PtPdNi$_{2}$SiGe$_{3}$ (Pm)
functional: LDA
remark: doubtful: it includes the strain energy of another functional's geometry
energy relative to the composition-weighted average of PtPdNi$_{2}$Si$_{4}$ and PtPdNi$_{2}$Ge$_{4}$ in their Pm forms: 11.31 meV/atom

PtPdNi$_{2}$Si$_{3}$Ge (Pm)
functional: LDA
remark: doubtful: it includes the strain energy of another functional's geometry
energy relative to the composition-weighted average of PtPdNi$_{2}$Si$_{4}$ and PtPdNi$_{2}$Ge$_{4}$ in their Pm forms: -0.801 meV/atom